Simulation summary

compound; symmetry; method; B0 [GPa]
Hf₂CuZnGe₂; P4₂/mmc; DFT-r2SCAN; 136
Sr₄GeTe₂; I4̄2d; r2SCAN+rVV10; 34
Hg2InGa2AlS8; C2; DFT-r2SCAN; 40
BaLaH₂OCl; P4/nmm; r2SCAN+rVV10; 56